Computed values

compound & symmetry & theory & result \\
\hline
trigonal HgSe$_{2}$ & P3$_{1}$21 & r2SCAN meta-GGA & mass density 7.09 g/cm3; formation energy with respect to competing phases 47 meV atom⁻¹; cohesive energy per atom 1.97 eV per atom \\
hexagonal SnRh & P6/mmm & DFT (PBEsol) & mass density 9.63 g/cm3; formation energy with respect to competing phases 20 meV atom⁻¹; Fermi-level density of states 0.29 per eV per atom \\
Li4ON2 & P4/mmm & r2SCAN meta-GGA & mass density 1.80 g/cm3; formation energy with respect to competing phases 101 meV atom⁻¹; cohesive energy per atom 3.65 eV per atom \\
tetragonal Ga$_{2}$NbTi$_{8}$SbH$_{3}$ & P4/mmm & r2SCAN meta-GGA & mass density 6.00 g/cm3; formation energy with respect to competing phases 42 meV atom⁻¹; cohesive energy per atom 4.38 eV per atom; Fermi-level density of states 0.72 per eV per atom \\
tetragonal SnZnO$_{2}$ & P4$_{2}$/m & r²SCAN+rVV10 & mass density 6.05 g/cm3; formation energy with respect to competing phases 192 meV atom⁻¹; cohesive energy per atom 4.08 eV per atom \\
orthorhombic BiLa$_{4}$O$_{4}$I & Cmmm & r2SCAN meta-GGA & mass density 6.86 g/cm3; formation energy with respect to competing phases -54 meV atom⁻¹; cohesive energy per atom 6.16 eV per atom \\
tetragonal Ga$_{2}$SiPo & I$\bar{4}$2d & r²SCAN+rVV10 & mass density 5.85 g/cm3; formation energy with respect to competing phases 54 meV atom⁻¹; cohesive energy per atom 3.40 eV per atom \\
Cs2Ni2W3O12 & P213 & r²SCAN+U & mass density 5.91 g/cm3; formation energy with respect to competing phases 31 meV atom⁻¹ \\
monoclinic PdLiF$_{5}$ & C2/c & r2SCAN meta-GGA & mass density 4.12 g/cm3; formation energy with respect to competing phases 54 meV atom⁻¹; cohesive energy per atom 3.35 eV per atom \\
half-Heusler PdScSb & F$\bar{4}$3m & optB86b-vdW & mass density 7.15 g/cm3; formation energy with respect to competing phases -155 meV atom⁻¹ \\
tetragonal Ru$_{4}$La$_{5}$As$_{4}$O$_{6}$ & I4/mmm & r2SCAN meta-GGA & mass density 7.16 g/cm3; formation energy with respect to competing phases 29 meV atom⁻¹; cohesive energy per atom 6.16 eV per atom; Fermi-level density of states 0.33 per eV per atom \\
ErBiO4 & P2/c & r2SCAN meta-GGA & mass density 9.51 g/cm3; formation energy with respect to competing phases -11 meV atom⁻¹ \\